DFT results

| Compound | System | Theory | Remark | Result |
|---|---|---|---|---|
| zircon-type ZrSiO₄ | interstitial Mo atom | DD-RSH-CAM | a lower state may be missing; this method missed its lab check on levels | FWHM at 300 K of the luminescence from hole capture by a centre of charge +2 0.72 eV |
| cubic Sc₂O₃ | Br substituting for O | DD-RSH-CAM | this method missed its lab check on levels | luminescence band width at 300 K for capture of an electron by the defect with charge +2 0.76 eV |